DFT results

| crystal | case | method | remark | result |
|---|---|---|---|---|
| the aqueous cleavage of the In-N bond of InCl2(H2O)-NHIn(OH)2(H2O) (a cluster model of InN) by HF with H3O⁺ | 3 further explicit waters, etchant at 1 mol/L, its parts already together, a path on which the metal first binds the new group | ωB97M-V/SMD//B3LYP-D4 | this method missed its lab check; includes the metal's uptake of water; the metal may hold too few waters; forms with a further bridge, which can be much lower, were left out | E_elec(RC) rel. to isolated reactants -194.2 kJ mol⁻¹; electronic energy change from the separated reactants to the first transition state (forming the In-F bond) -174.3 kJ mol⁻¹; INT electronic energy vs. separated reactants (non-water ligand added to metal, target bond unbroken) -200.5 kJ mol⁻¹; relative electronic energy of transition state 2 (In-N scission and H transfer, separated reactants as zero) -129.4 kJ mol⁻¹ |
| the aqueous cleavage of the Si-O bond of Si(OH)3-OB(OH)3⁻ (a cluster model of borosilicate glass) by OH⁻ with N(CH3)4⁺ | 3 further explicit waters, etchant at 1 mol/L, its parts already together, associative path | ωB97M-V/SMD//B3LYP-D4 | this method missed its lab check | E_elec(RC) rel. to isolated reactants -84.0 kJ mol⁻¹; electronic energy of TS1 (Si–O bond formation and H transfer) relative to the separated reactants -31.3 kJ mol⁻¹; electronic energy of the intermediate (IM, adduct) relative to the separated-reactant asymptote -59.5 kJ mol⁻¹; relative electronic energy of transition state 2 (Si-O scission and H transfer, separated reactants as zero) -30.8 kJ mol⁻¹; E_elec(PC) rel. to isolated reactants -85.9 kJ mol⁻¹ |